Simulation summary

[r2SCAN] barium lanthanum oxide (BaLa2O2) in I4/mmm, #139, (103) slab: electron work function = 2.61 eV
[PBEsol] zirconium aluminum nitride (Zr5Al3N) in P6_3/mcm, #193, (11-22) slab: electron work function = 3.67 eV
[RPBE] Pd7Au4Cd intermetallic in P-1, #2, (001) slab: electron work function = 5.04 eV
[r2SCAN] lithium copper arsenide (LiCu2As2) in C2/m, #12, (001) slab: electron work function = 4.47 eV
[r2SCAN] zirconium cobalt germanide (Zr2CoGe2) in C2/m, #12, (31-1) slab: electron work function = 4.10 eV
[r2SCAN] Y3CBi in Cmmm, #65, (130) slab: electron work function = 2.76 eV
[RPBE] palladium boride (Pd3B) in Pnma, #62, (031) slab: electron work function = 4.77 eV
[r²SCAN+D4] NbTe3 in Cmcm, (010) surface: electron work function = 4.97 eV
[r2SCAN] face-centered cubic Pt, (331) slab: electron work function = 5.41 eV [experiment: work function = 5.12 eV (single crystal, (331) face, field emission)]
[r²SCAN+rVV10] RuAl3 intermetallic in P4_2/mnm, #136, (111) slab: electron work function = 4.40 eV
[r2SCAN] titanium molybdenum germanide (TiMoGe) in Pnma, #62, (112) slab: electron work function = 4.32 eV
[r2SCAN] LaNi2SbAs in P4/nmm, (100) surface, no spin: electron work function = 3.98 eV